{"formula": "cluster of 5 Ta atoms on Pt(111)", "xc": "r²SCAN+rVV10", "remark": "this method missed its lab check; reactions weren't searched for, so a lower one may exist", "relative energy of the surface-bond-cleaving geometry versus the lowest-lying intact geometry [eV]": -3.64}
{"formula": "Ge", "case": "S–Al defect pair (S(Ge)–Al(Ge)), in its lowest form at each charge", "xc": "DD-r²SCAN", "Ω_rel at q = 0 [Å³]": 5.0, "slope of the defect formation energy versus biaxial strain in the (001) plane (tensile positive) for charge state 0 [meV/%]": -30, "strain sensitivity of the defect formation energy under [110] uniaxial tensile stress, signed minimum over orientations (q = 0) [meV/%]": -37, "dE_f/dε for uniaxial stress ∥ [110] (ε > 0 in tension, q = 0, max. over orientations) [meV/%]": 7}
{"formula": "HfZrO4", "sg": "Pc", "case": "Pt at the Hf position (Pt(Hf)), polar orthorhombic phase, Hf and Zr in alternate (001) planes, charge -3, spin 1/2, about C1 symmetry, nucleus: Pt with 3 O at 2.00 to 2.26 Å, 1 Zr at 2.77 Å and 1 Hf at 2.94 Å, part of the defect and with the most spin", "xc": "HSE06", "remark": "transition-metal guests' couplings missed their lab check; this charge is never the stable one; the orbital term is left out, and may be large", "b(¹⁹⁵Pt) (A_∥ = a_iso + 2b) [MHz]": -215}
{"formula": "ScI3 adsorbed on Al/Sc-terminated Al3Sc(111) precovered with 8.6 CH3 per nm²", "case": "1.16 nm² cell", "xc": "optB88-vdW//rev-vdW-DF2", "remark": "the same calculation in rev-vdW-DF2 missed its lab check on clean surfaces", "E_ads (negative if bound) [eV]": -1.71}
{"formula": "the reaction cyclo[CH(SiH)CHCHCHCH]* → cyclo[CH(Si)CHCHCHCH]* + H* on Ni/Si-terminated NiSi(010) (axes b < a < c)", "xc": "harmonic transition-state theory on rev-vdW-DF2", "remark": "this method missed its lab check on barriers", "log10 of the reverse rate constant in s⁻¹ at 300 °C, per site at unit coverages": 8.2}
{"formula": "second transition state in the aqueous acid hydrolysis of the Ge-O bond of Ge(OH)3-OGe(OH)3 (a cluster model of GeO2) by H3O⁺", "case": "2 further explicit waters, etchant at 1 mol/L, associative path; at this point: H transfer", "xc": "ωB97M-V/SMD//B3LYP-D4", "bond order (Wiberg) of the Ge–O linkage to the departing fragment": 0.50, "IAO-derived charge of the germanium center [e]": 1.75, "IAO charge on the leaving O [e]": -0.84}
{"formula": "Mo3Si", "sg": "Pm-3n", "case": "vacancy-mediated migration of Fe, on Mo's site, paired with a vacancy of Mo", "xc": "PBEsol on r²SCAN geometries", "remark": "not checked against measurements", "solute–vacancy binding energy (positive = attractive) [eV]": 0.19}
{"formula": "zinc blende AlN with Ga on 8.33% of the cation sites and Lu on 8.33% of the cation sites", "case": "stress-free, one quasi-random Al40Ga4Lu4N48 cell", "xc": "LDA", "remark": "not checked against measurements", "energy above the wurtzite phase [meV per formula unit]": 48.4}